r2SCAN + T-matrix and Boltzmann transport gives Ni on Al's site in wurtzite AlN in P63mc (charge -1, 2 unpaired electrons, no free-carrier scattering, 1e20 defects/cm³, averaged over directions) (remark: this method missed its lab check on dopants that give free carriers; the defect's scattering is probably a little low; leaves out scattering by the defect's spin or reorientation) a phononic thermal conductivity kph at 200 K of 185 W/(m K), a phononic thermal conductivity kph at 400 K of 106 W/(m K) and a phononic thermal conductivity kph at 600 K of 76.5 W/(m K).